DFT results

rev-vdW-DF2 run on the reaction Ru(CH3CH(CH2)CH3)Cl3* → RuCl3* + CH3CH(CH2)CH3* on Al-terminated RuAl(100) (remark: this method puts whole depositions too far uphill; a bond is so stretched that an adsorbate may be little more than its pieces) finished: reaction energy (each species adsorbed separately) = 0.32 eV
rev-vdW-DF2 run on the reaction Ru(acac)3* + O* → Ru(CH3C(O)CHC(CH2)O)(acac)2* + OH* on Ru(10-11), acac: acetylacetonate (remark: this method puts whole depositions too far uphill; close to its periodic image, so may depend on the cell's size) finished: reaction energy (each species adsorbed separately) = -0.09 eV
rev-vdW-DF2 run on RhCl₃* + Si* → RhCl₂* + SiCl* step on the (111) surface of Rh (remark: this method puts whole depositions too far uphill) finished: reaction energy (each species adsorbed separately) = -0.38 eV
rev-vdW-DF2 run on *ScHI₂ + *H → *ScI₂ + *H₂ on the mixed Al/Sc-terminated Al₃Sc(111) surface (remark: this method puts whole depositions too far uphill) finished: reaction energy (each species adsorbed separately) = 0.53 eV